Calculated properties

crystal  symmetry  functional  binding energy per atom relative to free atoms [eV atom⁻¹]  observed
WCl4  C2/m, no. 12  DFT (r2SCAN)  3.66  cohesive energy 3.76 eV per atom (heats of formation)